First-principles data

According to r2SCAN+rVV10, a surface Si atom (bonded to 4 O, and to N of the adsorbate; 1.4 Å below the adsorbate-free surface's top heavy atom) beside intact adsorbed SiMe3(NHSiMe3) on dried amorphous SiO2, with strained, exposed Si and 1.4 free OH per nm² (coverage 0.69 per nm²) (remark: one small patch, and a learned potential made the glass; the surface is metastable, as it has a lower form) has a length of the shortest silicon–oxygen bond of 1.68 Å, a maximum Si–O bond length of 1.77 Å and a surface–adsorbate Si–N bond length of 1.91 Å.